CdSnS3 (No. 155) (sheared by +3% between the [0001] and [11-20] axes) was studied in SevenNet-0 (machine-learned potential), where its energy relative to the unstrained structure equals 0.818 meV/atom and its shear stress τ equals 0.393 GPa.